{"compound": "orthorhombic CuLaGe2(131) slab", "space_group": "Cmcm", "system": "terminated by Cu over Ge", "method": "r²SCAN", "workfunction [eV]": 3.79}
{"compound": "TiCoGe", "space_group": "P-62m", "system": "(11-21) surface, ending in 2 Ge over 2 Ti", "method": "r²SCAN", "workfunction [eV]": 4.56}
{"compound": "antiperovskite Mn3AgN", "space_group": "Pm-3m", "system": "(111) surface, ending in N over Mn3Ag", "method": "r²SCAN", "workfunction [eV]": 4.72}
{"compound": "tetragonal Pt4Pd3Fe(101) slab", "space_group": "I4/mmm", "system": "terminated by Fe over Pt", "method": "r²SCAN", "workfunction [eV]": 4.76}
{"compound": "Cu3Au-type Pt3Mn(100) slab", "system": "terminated by 2 Pt over MnPt", "method": "r²SCAN", "workfunction [eV]": 5.40}
{"compound": "La3HfBi5", "space_group": "P63/mcm", "system": "(11-20) surface, ending in Bi over 2 La", "method": "r2SCAN+rVV10", "workfunction [eV]": 3.39}
{"compound": "triclinic PdNi7Si8(010) slab", "space_group": "P-1", "system": "terminated by Si over Pd", "method": "r²SCAN", "workfunction [eV]": 4.79}
{"compound": "monoclinic Zr2Te(20-1) slab", "space_group": "C2/m", "system": "terminated by Te over Zr and Zr", "method": "r2SCAN+rVV10", "workfunction [eV]": 3.89}
{"compound": "CoNi3", "space_group": "Pmmm", "system": "(001) surface, ending in Ni over Co", "method": "r²SCAN", "workfunction [eV]": 4.42}
{"compound": "La2NiPd3Ga2", "space_group": "P3m1", "system": "(10-11) surface, ending in Ga over La", "method": "r²SCAN", "workfunction [eV]": 3.21}
{"compound": "rhombohedral RhCaSr3O6(10-11) slab", "space_group": "R-3c", "system": "terminated by Sr over O", "method": "r²SCAN", "workfunction [eV]": 3.14}
{"compound": "Heusler Ni2NbGa", "space_group": "Fm-3m", "system": "(111) surface, ending in half a plane of Ga over Ni", "method": "r²SCAN", "workfunction [eV]": 4.84}
{"compound": "V8O15", "space_group": "P-1", "system": "(011) surface, ending in O over O, O, 2 O and V", "method": "r²SCAN", "workfunction [eV]": 5.31}
{"compound": "monoclinic Ir2La6TeSe3(100) slab", "space_group": "C2/m", "system": "terminated by Se over Ir", "method": "r2SCAN+rVV10", "workfunction [eV]": 3.11}
{"compound": "Pu2C3-type La2C3(110) slab", "system": "terminated by a half-occupied layer of C over C", "method": "r²SCAN", "workfunction [eV]": 2.89}
{"compound": "cubic Bi2Mg6PN(110) slab", "space_group": "Fm-3m", "system": "terminated by 2 Mg over Mg2Bi2PN", "method": "r²SCAN", "workfunction [eV]": 3.58}